Compound & Symmetry & Case & Method & Remark & Result \\
\hline
MgAl2GeN4 & I-42m & -1.5% biaxial strain in the (100) plane & MN15 & - & calculated electronic band gap 6.10 eV \\
tetragonal KNaCd2Bi2 & P4mm, No. 99 & - & r²SCAN & without LO-TO splitting & ω_max(Γ) 135 cm^-1 \\
monoclinic SiGe5P8 & Cc, No. 9 & - & r²SCAN & - & m_e* 0.42 m_e \\
monoclinic KNaIn2I4 & P2/m, No. 10 & - & PET-OMAD-S (machine-learned potential) & - & cell volume per atom 39.1 Å³ per atom \\
trigonal MgCd7SSe7 & P3m1, No. 156 & - & HLE17 & - & calculated electronic band gap 1.68 eV \\
monoclinic SnSi3Ge6 & Cm, No. 8 & strained +2.25% in shear between [010] and [100] & HSE06 & - & calculated smallest valence-to-conduction band gap at the same k-point 1.178 eV; strain energy 1.578 meV atom⁻¹; τ 0.974 GPa \\
trigonal ScAl3N4 & P3m1, No. 156 & +1% biaxial strain in (0001), no Poisson relaxation & PET-MAD-S 1.6 (machine-learned potential) & - & strain energy 3.014 meV atom⁻¹; average in-plane stress (tensile positive) 4.159 GPa \\
InAl2NP2 & I-4m2 & -1.5% uniaxial strain along [001] & WC & - & cell volume per atom 17.6 Å³ per atom \\